beta-HfMo2O8 by r2SCAN → polaron effective mass m*p (electron) 3.8 mₑ
double perovskite Ca2ScTaO6 by r2SCAN → polaron effective mass m*p (electron) 1.8 mₑ